{"formula": "m-HfO2(001) on a-SiO2", "case": "Hf atom (bonded to 6 O at 1.95 to 2.33 Å; 2.2 Å from the defect's centre; 1.1 Å into the monoclinic HfO2 from the interface) at an O vacancy (charge +1; spin moment 1 μB; 0.8 Å into the monoclinic HfO2 from the interface) in a stack", "xc": "PBEsol ΔSCF on HSE06 geometries", "remark": "atoms' shifts narrowly missed their lab check; one small model of the interface; the frozen core made Hf's shifts 21% too large in test molecules", "initial-state part of the Hf 4f XPS chemical shift, measured from the mean line position within the monoclinic HfO2 with the defect absent [eV]": 0.26}